BeTe [R-3m]
functional: HSE06+D3(BJ)
computed largest eigenvalue gap in the neighborhood of the Fermi level: 2.520 eV
computed energy of the lowest unoccupied state relative to the highest occupied state: 2.520 eV
experiment: BeTe (zinc blende, F-43m): band gap 2.8 eV (300 K, indirect, optical reflection)

Ti2Co3Ni [R-3m]
functional: PBEsol+DMFT
largest long-lived d-shell local moment in the paramagnetic state: 0.251 μ_B
largest instantaneous d-shell magnetic moment: 1.639 μ_B

vacancy-ordered double perovskite Cs2SnBr6 [Fm-3m], (111) slab, film thickness 18.7 Å
functional: DFT (PBEsol)
computed band gap: 1.42 eV

Na4TiO4 [P-1], neutral V_Na defect (site 3 of 4), 36-atom supercell, referenced to the pure elements
functional: r2SCAN meta-GGA
formation energy: 4.37 eV

Y2Cu7Al [P-4m2], neutral Cu_Al defect, calculated in a cell of 40 atoms
functional: DFT (PBEsol)
N(E) within ~0.4 eV of E_F: 0.513 states/eV per atom

La6CoTe2 [P31m], Y substituting for La (13-fold site), 1 in 18
functional: DFT (PBEsol)
ΔE_sub: 0.26 eV

LiTaO2 [P63/mmc], (11-20) slab, film thickness 5.8 Å
functional: r2SCAN meta-GGA
E_surf: 2.38 J/m2

Eu3Bi2S4F4 [I4/mmm], ultrathin sheet, 1 ML
functional: HSE06+D3(BJ)
remark: doubtful: it includes the strain energy of another functional's geometry
ΔE_f: -2.40 eV atom⁻¹

SiCl2 [Pnma], Bi_Si defect, 1 of 8 replaced
functional: HISS
remark: doubtful
computed largest eigenvalue gap in the neighborhood of the Fermi level: 2.788 eV
net spin magnetisation per cell: 0.000 μ_B
maximum site-projected spin moment: 0.027 μ_B

NiCuZnAl [P4mm], (110) slab, film thickness 4.1 Å
functional: DFT (PBEsol)
workfunction: 4.63 eV

Y2TaPd9 [P4/mmm], neutral Y_Pd defect (site 4 of 4), calculated in a cell of 24 atoms
functional: r2SCAN meta-GGA
average nearest-neighbor outward relaxation at the defect site: 0.086 Å
greatest distance moved by any host atom: 0.241 Å

InAlBSb3 [Cm], (010) surface, 6.2 Å film
functional: r2SCAN meta-GGA
E_vac − E_CBM: 4.65 eV

MnTiVS4 [Cm], (010) surface, 6.5 Å film
functional: PET-OMat-S (machine-learned potential)
E_surf: 0.59 J/m2

CaPt4Ge2 [P42/mnm], neutral H interstitial, 28-atom cell
functional: DFT (PBEsol)
N(E) within ~0.4 eV of E_F: 0.402 states/eV per atom

Mo3S2Se4, sheet
functional: EV93
remark: doubtful
E_vac − E_CBM: 3.27 eV

γ′-Co4N, Mg_Co defect (12-fold site), doped with 6.25% magnesium
functional: DFT-LDA
N(E) within ~0.4 eV of E_F: 1.158 states/eV per atom
spin polarization P close to the Fermi level: -53.45 %
net spin magnetisation per cell: 20.66 μ_B
maximum site-projected spin moment: 1.887 μ_B

Fe4Pt2Pd3 [C2/m]
functional: r2SCAN meta-GGA
unit-cell edge length a: 8.417 Å
unit-cell parameter b: 3.817 Å
c-axis length: 8.146 Å
mass density: 12.34 g/cm³
mean NN distance: 2.648 Å
cell angle beta (conventional cell): 106.3 °

D019 Ti3In [P63/mmc], Ta substituting for In, 1 in 6
functional: vdW-DF
remark: doubtful: it includes the strain energy of another functional's geometry
ΔE_sub: 0.56 eV

NbW2Mo2S10 [Cm], ultrathin sheet, 1 ML
functional: r2SCAN+D3(BJ)
cleavage energy E_cl: 0.49 J/m2

NaLiTe [Pnma], (010) surface, 11.4 Å film
functional: rSCAN
ionization potential: 4.95 eV

AuIn2 [Fm-3m]
functional: OFR2
N(E) within ~0.4 eV of E_F: 0.338 states/eV per atom

La2Y2PtCu3 [Pmm2]
functional: DFT (PBEsol)
N(E) within ~0.4 eV of E_F: 0.868 states/eV per atom
VRH shear modulus G: 20.91 GPa
Hill-averaged Young's modulus: 57.09 GPa
Γ-point frequency of the computational cell's topmost phonon branch: 154.6 cm^-1
E_mix (ref. Y4PtCu3 and La4PtCu3, both Pmm2): 13.07 meV per atom
Poisson's ratio (Voigt–Reuss–Hill average): 0.365

NiCu4 [I4/m], (110) slab, film thickness 7.9 Å
functional: HSE06 hybrid DFT
computed band gap: 0.00 eV
experiment: bulk Cu0.8Ni0.2 (alloy): band gap 0 eV (metallic, no gap)

TaRhAl2 [P4/mmm], Ti_Ta defect, 1 of 8 replaced
functional: r2SCAN meta-GGA
N(E) within ~0.4 eV of E_F: 0.306 states/eV per atom